Q: What does DFT (r2SCAN) give for an interstitial Ta atom in HfN (space group Fm-3m) (remark: not checked against measurements)?
A: The impurity formation energy of Ta with μ_Ta = E_bulk(Ta) is 11.63 eV.

Q: What does DFT (r2SCAN) give for F at a vacancy trap on the W sublattice of WN (space group Pm-3m) (F next to 3 W, host N displaced off the lattice sites) (remark: rough, from a coarse k-mesh)?
A: The relaxation volume ΔV_rel is 2.3 Å³.

Task: estimate the DFT (r2SCAN) result for polar orthorhombic (Pca21) ZrO2 with Ti on 6.25% of the cation sites ((001) film at -3% biaxial strain, one quasi-random Zr30Ti2O64 cell, single domain, axis 1 the long one and 3 along the polarization as counted from fluorite) (remark: not checked against measurements).
Answer: piezoelectric stress constant e31 -1.03 C/m2, piezoelectric stress constant e32 -2.33 C/m2, piezoelectric stress constant e15 -0.08 C/m2 and piezoelectric stress constant e24 0.96 C/m2

Task: estimate the RPBE result for O at the (310)[001] Σ5 STGB of bcc Mo (1.27 solute atoms per nm²) (remark: the same calculation in r2SCAN missed its lab check).
Answer: strongest-binding-site segregation energy, relative to the most stable site in bulk Mo (negative if bound) -1.96 eV

Task: estimate the PBEsol on r2SCAN+rVV10 geometries result for tetragonal (P4mm) PbTiO3(001) sandwiched between short-circuited V(001) electrodes (16 cation planes thick, ending in TiO2 below and PbO above, bcc V strained to fit the film, abrupt single-domain model) (remark: not checked against measurements; the electrode is strained by up to 7.9%).
Answer: energy per unit area for upward polarization relative to downward 0.08 J/m2

Task: estimate the r2SCAN + Boltzmann transport with a constant mean free path result for cubic CuIr2S4 (r2SCAN structure) (remark: not checked against measurements).
Answer: transverse orbital magnetoresistance Δρ/ρ at Bλ = 100 T nm (averaged over three axes) 1.3 %, transverse orbital magnetoresistance Δρ/ρ at Bλ = 1000 T nm (averaged over three axes) 42 %, orbital contribution to the longitudinal magnetoresistance at Bλ = 100 T nm, averaged over x, y and z 0.81 % and orbital contribution to the longitudinal magnetoresistance at Bλ = 1000 T nm, averaged over x, y and z 20 %

Task: estimate the DFT-PBEsol result for zinc blende AlN with Be on 6.25% of the cation sites and compensating vacancies on 2.08% of the N sites (stress-free, one quasi-random Al45Be3N47 cell) (remark: not checked against measurements).
Answer: lattice parameter a 4.365 Å

Task: estimate the DFT (r2SCAN) result for lanthanum-doped Hf0.5Zr0.5O2 in the polar Pca2_1 phase, La on 12.5% of cation sites with compensating V_O on 3.12% of O sites (stress-free, one quasi-random Hf14Zr14La4O62 cell) (remark: not checked against measurements).
Answer: arithmetic mean of the Voigt and Reuss bulk moduli 189 GPa and shear modulus G (VRH) 79 GPa

Task: estimate the harmonic transition-state theory on r2SCAN+rVV10//rev-vdW-DF2 result for the reaction Ru(dmbd)(CO)3* + O* → Ru(dmbd)(CO)2* + CO2* on Ru(0001) precovered with 7.5 O per nm² (1.59 nm² cell, dmbd: 2,3-dimethylbutadiene) (remark: the same calculation in rev-vdW-DF2 missed its lab check on clean surfaces' barriers; an adsorbed state may be short-lived; the barrier may be too high, as the path starts above the reactants' lowest state; only an estimate, as no saddle converged; may be too fast, as any rise to the separated fragments isn't counted).
Answer: lg(kf/s⁻¹) at 200 °C, site-normalised, unit coverages -20.1, lg(kf/s⁻¹) at 300 °C, site-normalised, unit coverages -14.1 and lg(kf/s⁻¹) at 400 °C, site-normalised, unit coverages -9.9

Task: estimate the r2SCAN on r2SCAN+rVV10 geometries result for the adsorbed product of the step O-H* + HfCl4 → O-HfCl3* + HCl on hydroxylated MgO(111), with 13.1 bridging OH per nm² (coverage 1.09 per nm²) (remark: the product may have lower forms).
Answer: vacuum level with the adsorbate relative to that of the adsorbate-free surface 3.38 eV

Task: estimate the rev-vdW-DF2 result for SiF3I* → SiF3* + I* on C49 TiSi2(021) (Si-terminated, a < c < b setting) (remark: not checked against measurements).
Answer: surface reaction energy ΔE, each adsorbate in its own cell -1.42 eV

Q: What does DFT (r2SCAN) give for substitutional Te in Si (in its lowest form at each charge)?
A: The isotropic elastic dipole in charge state 0 (positive for lattice expansion) is 6.6 eV.

Q: What does rev-vdW-DF2//r2SCAN+rVV10 give for the reaction C2H2(g) → C2H2* (addition to dangling bonds; one C atom bonds to each site) at the two atoms of one dimer (bare Ge and bare Ge) on otherwise H-covered Si(001)-2×1 (2.36 nm² cell) (remark: r2SCAN+rVV10 missed its lab check on barriers)?
A: The barrier height referenced to the adsorbed state is 0.24 eV, the energy of the transition state above the separated reactants is -0.21 eV and the reverse reaction barrier is 1.64 eV.

Q: What does ωB97M-V//ωB97X-D3(BJ) give for the gas-phase ligand exchange Ir(C2H4)2Cp + AlH3 → IrH(C2H4)2 + AlH2Cp?
A: The Eckart tunnelling correction κ for the highest-energy TS at 100 °C is 1, the Eckart tunnelling correction κ for the highest-energy TS at 200 °C is 1, the Eckart tunnelling correction κ for the highest-energy TS at 300 °C is 1 and the Eckart tunnelling correction κ for the highest-energy TS at 400 °C is 1.

Task: estimate the harmonic transition-state theory on rev-vdW-DF2 result for NH2NH* decomposition to NH2N* + H* over Mo/N-terminated β-Mo2N(001) (remark: this method missed its lab check on barriers).
Answer: log10 of the forward rate constant in s⁻¹ at 200 °C 1.4, log10 of the forward rate constant in s⁻¹ at 300 °C 3.5, log10 of the forward rate constant in s⁻¹ at 400 °C 5.0 and log10 of the reverse reaction rate per site in s⁻¹ at unit coverages and 300 °C 0.5

Task: estimate the r2SCAN-D4//ωB97X-D3(BJ) result for the gas-phase dissociative ionization e⁻ + Ni(OH)(acac) → Ni(acac) + OH⁺ + 2 e⁻ (acac: acetylacetonato) (remark: not checked against measurements).
Answer: minimum energy thermochemically required for the reaction at 0 K 16.69 eV